Simulation summary

Crystal & Space group & System & Functional & Remark & Result \\
\hline
zinc-blende SiSn & - & +0.75% biaxial strain in the (111) plane & GGA-PBEsol & without LO-TO splitting & top zone-centre optical mode 342 1/cm \\
trigonal LiHf2Cl6 & P-31m, No. 162 & at 1.5 GPa & PET-OMat-S (machine-learned potential) & - & mean atomic volume 21.1 Å³/atom \\
orthorhombic Sc4Cu3Pd & Cmmm, No. 65 & - & PET-OMat-S (machine-learned potential) & without LO-TO splitting & top zone-centre optical mode 246 1/cm \\
cubic Fe6PtPd & Fm-3m, No. 225 & - & GGA-PBEsol & - & magnetic moment 2.06 μB per atom \\